We ran PET-OMat-S (machine-learned potential) on YNb (space group Pm-3m) and found that its atomic volume is 24 Å3/atom.